First-principles data

At the r2SCAN+SOC level, trigonal AgAl5 in P-3m1 shows a cell volume per atom of 16.1 Å³ per atom.
At the DFT-HSE06 level, tetragonal KAuC2 in P4_2/mmc shows a cell volume per atom of 26.1 Å³ per atom.
According to DFT-PBEsol, tetragonal FrCsAt2 in P4/mmm has a cell volume per atom of 50.1 Å³ per atom.
According to vdW-DF2, Ca2SrI6 in P-62m has a cell volume per atom of 39.7 Å³ per atom.